First-principles data

When SbSF in Pnma is calculated with r2SCAN+D3(BJ), the ΔEf is -1.26 eV/atom. When RbK2LaI6 in R3 is calculated with rSCAN (remark: doubtful: it includes the strain energy of another functional's geometry), the ΔEf is -1.86 eV/atom. We ran DFT-LDA on HfTi2Pt4As4 in I-42m (remark: doubtful: it includes the strain energy of another functional's geometry) and found that its ΔEf is -0.74 eV/atom. When Cd3S2Se in P63mc is calculated with r2SCAN+D3(BJ)-ATM, the ΔEf is -0.81 eV/atom. When NbMo2Si6 (niobium molybdenum silicide) in #21 is calculated with DFT-LDA, the ΔEf is -0.58 eV/atom. When TaMo2C (tantalum molybdenum carbide) in #194 is calculated with OFR2 (remark: doubtful: it includes the strain energy of another functional's geometry), the ΔEf is -0.05 eV/atom. We ran GGA-PBEsol on CsSnSb (cesium tin antimonide) in #160 and found that its ΔEf is -0.35 eV/atom. We ran SevenNet-0 (machine-learned potential) on the Ta-Ti-V-Cu compound TaTi3V2Cu2 in #25 and found that its ΔEf is 0.01 eV/atom.